When orthorhombic ZnSiN2 [Pna21] is calculated with HSE06, the theoretical bandgap is 4.82 eV.

We ran HSE06+D3 on LiAl₂SbTe₂ [I4̄m2] and found that its theoretical bandgap is 2.05 eV.

When Rb₂Pt₂CuAg [Pmmn] is calculated with HSE06, the theoretical bandgap is 0.07 eV.

When Y₂O₃ [R3̄c] is calculated with r2SCAN, the theoretical bandgap is 5.06 eV. Measurements on Y2O3 (cubic, Ia-3) find a band gap of 5.6 eV.

When MgCd₂Se₃ [Cmc2₁] is calculated with HSE06, the theoretical bandgap is 2.28 eV.

We ran r2SCAN on LuScPd [I4₁22] and found that its theoretical bandgap is 0.00 eV.

When Cd₅Zn(OH)S₅Cl [Cm] is calculated with HSE06+D3, the theoretical bandgap is 2.12 eV.

When RbNbO₃ [R3m] is calculated with PBEsol, the theoretical bandgap is 2.44 eV.

We ran HSE06+D3 on TlCdO(OH)₂F [P2₁] and found that its theoretical bandgap is 2.29 eV.

When YBiMg₂O₆ [R3] is calculated with r2SCAN, the theoretical bandgap is 2.36 eV.

When LiSc₆RuI₁₂ [R3̄] is calculated with HSE06, the theoretical bandgap is 1.15 eV.

We ran HSE06 on Na₂HI [Cmcm] and found that its theoretical bandgap is 4.50 eV.

When Pd₆Te [R3̄m] is calculated with r2SCAN, the theoretical bandgap is 0.00 eV.

When RaSi₂S₅ [I4̄2d] is calculated with HSE06, the theoretical bandgap is 4.00 eV.

We ran HSE06 on Li2Cu2Mg2PH4Cl9 [P1] and found that its theoretical bandgap is 4.17 eV.

We ran r2SCAN on Zr₁₀N₁₁ [P3̄m1] and found that its theoretical bandgap is 0.00 eV.